Computed values

Q: What does r²SCAN give for BiSnAu2 in #166?
A: The mean Bader charge (Au) is -0.69 e, the mean Bader charge (Sn) is 0.78 e and the mean Bader charge (Bi) is 0.61 e.

Task: estimate the r²SCAN result for Ca7Ba in #71.
Answer: mean Bader charge (Ba) 0.52 e and mean Bader charge (Ca) -0.07 e

Q: What does r²SCAN give for VBiPb2O6 in #62?
A: The mean Bader charge (Pb) is 1.41 e, the mean Bader charge (Bi) is 1.95 e, the mean Bader charge (V) is 2.22 e and the mean Bader charge (O) is -1.17 e.

Q: What does r²SCAN give for V2Pd2Pt in Cmmm?
A: The mean Bader charge (V) is 1.09 e, the mean Bader charge (Pd) is -0.53 e and the mean Bader charge (Pt) is -1.12 e.

Task: estimate the r2SCAN+U result for Cs3UF8 in P63mc.
Answer: mean Bader charge (Cs) 0.93 e, mean Bader charge (U) 3.17 e and mean Bader charge (F) -0.74 e

Task: estimate the r²SCAN result for Ca4GaSnN2 in Amm2.
Answer: mean Bader charge (Ca) 1.38 e, mean Bader charge (Ga) -0.63 e, mean Bader charge (Sn) -0.90 e and mean Bader charge (N) -1.99 e

Task: estimate the r2SCAN+rVV10 result for Ag3Po2Cl2 in #12.
Answer: mean Bader charge (Ag) 0.39 e, mean Bader charge (Po) 0.02 e and mean Bader charge (Cl) -0.61 e

Q: What does r2SCAN+rVV10 give for GaLiKI3 in #11?
A: The mean Bader charge (K) is 0.84 e, the mean Bader charge (Li) is 0.89 e, the mean Bader charge (Ga) is 0.55 e and the mean Bader charge (I) is -0.76 e.

Task: estimate the r²SCAN result for InMgSr3 in #63.
Answer: mean Bader charge (Sr) 1.09 e, mean Bader charge (Mg) -1.13 e and mean Bader charge (In) -2.15 e

Task: estimate the r2SCAN+U result for Co3Cu3Te2O16 in #1.
Answer: mean Bader charge (Cu) 1.42 e, mean Bader charge (Co) 1.62 e, mean Bader charge (Te) 3.35 e and mean Bader charge (O) -0.99 e

Q: What does r2SCAN+rVV10 give for UBi3Tl3Te8 in #166?
A: The mean Bader charge (Tl) is 0.46 e, the mean Bader charge (Bi) is 0.84 e, the mean Bader charge (U) is 1.79 e and the mean Bader charge (Te) is -0.71 e.

Task: estimate the r²SCAN result for Al8Y3Sr in #160.
Answer: mean Bader charge (Sr) 1.14 e, mean Bader charge (Y) 1.40 e and mean Bader charge (Al) -0.67 e

Task: estimate the r2SCAN+U result for perovskite NiKF3 in #221.
Answer: mean Bader charge (K) 0.90 e, mean Bader charge (Ni) 1.49 e and mean Bader charge (F) -0.80 e

Q: What does r²SCAN give for Zn6Pd3Sr2 in #189?
A: The mean Bader charge (Sr) is 1.38 e, the mean Bader charge (Pd) is -0.99 e and the mean Bader charge (Zn) is 0.04 e.

Task: estimate the r²SCAN result for AuZrMg in #189.
Answer: mean Bader charge (Mg) 1.53 e, mean Bader charge (Zr) 1.51 e and mean Bader charge (Au) -3.04 e

Q: What does r2SCAN+rVV10 give for CsH2Br3 in C2/c?
A: The mean Bader charge (Cs) is 0.86 e, the mean Bader charge (H) is 0.26 e and the mean Bader charge (Br) is -0.46 e.